Calculated properties

crystal & symmetry & functional & maximum on-site magnetic moment [μ_B] & μ_0M_s [T] & magnitude of the spin polarisation P at the Fermi energy [%] & E(lowest non-FM order) − E(FM) [meV per magnetic atom] \\
\hline
Fe$_{3}$Co$_{2}$Ga & P4mm, no. 99 & r²SCAN & 2.97 & 1.84 & 27 & 61 \\